DFT results

a substrate-free Hf0.5Zr0.5O2 film with a thickness of 6 cation layers, cut parallel to the (001) plane of the polar Pca21 crystal (polarization along c, alternating Hf and Zr planes, 1×2 surface cell, 2 × (OH⁻ on +P, H⁺ on −P), 1 Zn on Hf sites and 1 O vacancy per 53 Å² cell, dopants mid-film) was studied in r2SCAN+rVV10 (remark: not checked against measurements; the doped film is only metastable), where its mean effective co-ordination number of zinc equals 4.9, its average bond length d_avg at the Zn site equals 2.041 Å, its avg. Zn partial charge (Bader) equals 1.38 e, its min. V_O–Zn spacing equals 3.23 Å and its average change in host bond vectors far from the dopant sites equals 0.10 Å.